| Formula | Functional | Result |
|---|---|---|
| Σ13(510) boundary in copper decorated with carbon at interstitial void 2 | PET-MAD (a learned potential) | energy of segregation per defect -0.558 eV; grain boundary excess volume 0.373 Å |
| B-doped Rh Σ11(113) GB (tight substitutional site) | r2SCAN meta-GGA | energy of segregation per defect -0.39 eV; grain boundary energy (GBE) -0.0194 J m-2; grain boundary excess volume 0.659 Å |
| Ru (10-13) GB with O_i at site 1 in a 2× cell | PET-MAD (a learned potential) | energy of segregation per defect -0.842 eV; grain boundary excess volume 0.210 Å |
| Ru (10-11) GB with C segregated to interstice 1 and S to the expanded substitutional site (2-fold simulation cell) | PET-MAD (a learned potential) | energy of segregation per defect -0.213 eV; grain boundary energy (GBE) 0.14 J m-2; grain boundary excess volume 0.821 Å |